First-principles data

Formula; Symmetry; Case; Theory; Result; measured
3C-SiC; F-43m; +4.5% uniaxial strain along [111]; GGA-PBEsol; bulk modulus 189 GPa; unstrained SiC (cubic, F-43m): bulk modulus 225 GPa
TiN; -; under an applied pressure of 5 GPa; GGA-PBEsol; "elastic constant C44 177.1 GPa; Poisson's ratio (Hill average) 0.229; longitudinal speed of sound in a polycrystal 10.40 km/s; transverse speed of sound in a polycrystal 6.168 km/s; elastic Debye temperature 972.7 K"; "TiN (B1, Fm-3m) at ambient pressure: Debye temperature 636 K (calorimetric, computed per mole of metal atoms only, low-temperature specific heat); TiN (Fm-3m) at ambient pressure: Poisson's ratio 0.25, longitudinal speed of sound 9.4 km/s (Brillouin scattering), transverse speed of sound 5.72 km/s (Brillouin scattering); TiN (cubic, Fm-3m) at ambient pressure: C44 163 GPa"
InAlSb2; P-4m2; -; GGA-PBEsol; "lattice constant a 4.482 Å; lattice constant c 6.338 Å; density 5.026 g/cm³; mean distance to the nearest neighbour 2.716 Å"; -
HfTiGe2; P4/mmm; -; GGA-PBEsol; resistivity at 300 K 43 μΩ cm; -